InGaZnO4 in the amorphous state, O atom (neighbours Ga at 1.91 Å (which has 4 O), Zn at 2.02 Å (4 O), In at 2.04 Å (5 O), In at 2.41 Å (6 O)), non-defective cell, melt-quench realization 3, spectrum broadened by 1 eV, photon energies calibrated using the experimental ZnO peak | r2SCAN with a full core hole (remark: not checked against measurements; a learned potential made the glass) | maximum cross-section σ_max of the 1st of 3 O K-edge absorption peaks 0.92 Mb | X-ray absorption cross-section σ at the 2nd of 3 O K-edge peaks 0.84 Mb | O K-edge XANES peak cross-section (peak 3 of 3) 0.87 Mb
In-Ga-Zn oxide (amorphous, 4:2:3 metal atomic ratio), O atom (of a hydroxyl; neighbours Zn at 2.02 Å (which has 4 O), Zn at 2.05 Å (4 O), In at 2.30 Å (6 O); H at 0.993 Å; 0.99 Å from the defect) at interstitial H (charge +1; as a hydroxyl; nearest metals Zn at 2.3 Å, Zn at 2.4 Å, In at 2.7 Å, In at 2.8 Å and Ga at 2.9 Å), broadening of 1 eV, energy axis shifted so the ZnO peak matches experiment | LAK with a full core hole on r2SCAN geometries (remark: not checked against measurements; a learned potential made the glass; the structure isn't a minimum in HSE06; includes a lasting rearrangement of the glass) | oxygen K-shell absorption cross-section σ at the spectrum's only peak 1.16 Mb